Computed values

- O-precovered Ru(0001) (0.25 ML, hcp sites, 2×2), surface Ru atom (bonded to O and 9 Ru, and to Si of the adsorbate; 1.1 Å below the adsorbate-free surface's top heavy atom) beside the adsorbed product of the step Si2Cl6 → SiCl3* + SiCl3* (SiCl3 = trichlorosilyl), adsorbed at an areal density of 0.99/nm²: RPBE ΔSCF on r²SCAN+rVV10 geometries (remark: its lab check passed, but had no case like this; the product may have lower forms) E$_{B}$(Ru 3d5/2) (E$_{F}$ = 0, calibrated to one experimental line) 280.02 eV, Ru 3d5/2 chemical shift referenced to the substrate's own Ru 3d5/2 line 0.03 eV
- α-cristobalite SiO$_{2}$(101) with single silanols (one OH per surface Si) at 4.9 per nm², reaction O-Si(OEt)3* → O-SiH(OEt)2* + MeCH=O (β-hydride elimination; following O-H* + Si(OEt)4 → O-Si(OEt)3* + EtOH; the grafted Si is bonded to one O of the surface), surface cell area 1.63 nm²: RPBE//r²SCAN+rVV10 (remark: not checked against measurements) activation energy barrier (E$_{a}$) 3.00 eV, energy barrier of the reverse surface reaction, from adsorbed products 1.36 eV
- wurtzite AlN (space group P63mc), Ti on Al's site next to Zr on Al's site, charge -1, spin 1/2, about Cs symmetry, nucleus: Ti with 4 N at 2.01 to 2.09 Å, part of the defect, 2.66 Å from the atom with the most spin: hybrid DFT (HSE06) (remark: transition-metal guests' couplings missed their lab check; the ground state is unsure) A$_{iso}$(⁴⁷Ti) -8.11 MHz, dipolar hyperfine constant T for ⁴⁷Ti (A∥ = a$_{iso}$ + 2T) -7.21 MHz
- rhodium monosilicide (RhSi) (space group Pnma), Ga solute, chemical potentials bounded by the elemental phases or spontaneous vacancy formation, competing compounds not considered: PBEsol on r²SCAN geometries (remark: the same calculation in r2SCAN missed its lab check) Rh-rich equilibrium activation enthalpy of diffusion via V_Si, with its most stable site as the zero of energy 2.36 eV, Si-rich equilibrium activation enthalpy of diffusion via V_Si, with its most stable site as the zero of energy 4.25 eV
- Zn at the Σ5 (310)[001] symmetric tilt grain boundary in bcc W, W-site substitution, solute areal density 1.26 nm⁻²: DFT (r2SCAN) shortest Zn–W interatomic distance 2.58 angstrom, Bader charge on the zinc solute -0.16 e, grain boundary expansion relative to the clean boundary, measured along the boundary normal -0.02 angstrom
- surface-bound CH$_{3}$CH(CH$_{3}$)N on aluminum-terminated Ni$_{2}$Al$_{3}$(10$\bar{1}$1): rev-vdW-DF2 net atoms-in-molecules (AIM) charge of the adsorbate -1.69 e, Δφ on adsorption at 1.21 nm² per adsorbate -0.33 eV, largest harmonic frequency of the adsorbed species 3007 cm-1
- (CH3)2NNH2 adsorbed on Mo(110) precovered with 2.3 (EtCp) per nm², 1.75 nm² cell: r²SCAN+rVV10//rev-vdW-DF2 (remark: the same calculation in rev-vdW-DF2 missed its lab check on clean surfaces) adsorbate binding energy (negative = attractive) -1.01 eV
- titanium monoaluminide (TiAl) (space group P4/mmm), bound He–vacancy pair, with the vacancy on the Al site,: PBEsol on rescaled r²SCAN geometries (remark: not checked against measurements; run without spin, though r2SCAN would give the crystal moments) log10 of the vacancy-to-host-atom ratio at which half of the helium is trapped at 100 °C -30.0, log10 of the vacancy-to-host-atom ratio at which half of the helium is trapped at 400 °C -17.1, log10 of the vacancy-to-host-atom ratio at which half of the helium is trapped at 800 °C -11.2
- titanium(III) nitride (TiN) (space group Fm$\bar{3}$m), Mo randomly substituted for Ti, 6% of Ti sites, equivalent to 2.9 per 100 total lattice sites: r²SCAN on PBEsol geometries estimated relative weight of Ti states in the Fermi-level PDOS 82 %, estimated relative weight of N states in the Fermi-level PDOS 11 %, estimated relative weight of Mo states in the Fermi-level PDOS 6 %
- zinc-blende GaAs (space group F-43m), Cu on Ga's site next to Ga on As's site, in its lowest form at each charge: HSEsol (remark: the spin is unsure) lowest eigenvalue of the elastic dipole tensor in charge state 0 (positive for lattice expansion) -6.7 eV, middle principal value of the elastic dipole tensor P$_{ij}$ at q = 0 (positive = expands the crystal) 1.1 eV, maximum eigenvalue of the elastic dipole tensor P$_{ij}$ for q = 0 (positive = expansive) 8.2 eV
- monoclinic HfO2 (space group P21/c), La on Hf's site next to Zr on Hf's site, net spin 2 μB at charge +1 and 1 μB at charge 0: HISS (remark: the host also self-traps holes; from an extrapolated curve; such barriers missed their lab check, and real ones can be far lower) height of the crossing point above the initial-state minimum in the configuration coordinate diagram, hole capture at q = 0 0.07 eV, Marcus barrier for hole capture in charge state 0 0.08 eV
- amorphous oxide of In and Zn in the atomic ratio 1:2, O atom (bonded to 1 In and 3 Zn; to 2 In and 2 Zn without the defect; 2.90 Å from the defect) at interstitial H (charge -1; as a hydroxyl; nearest metals Zn at 2.2 Å, Zn at 2.2 Å, Zn at 2.6 Å, In at 2.7 Å and In at 2.9 Å): DFT (r2SCAN) (remark: such values missed their lab check; a learned potential made the glass; it may ionize in a larger cell; metals trap two of the electrons, and in HSE06 such forms are almost never as stable as charge +1) C_Q (e²qQ/h) of ¹⁷O 1.48 MHz, EFG tensor asymmetry 0.14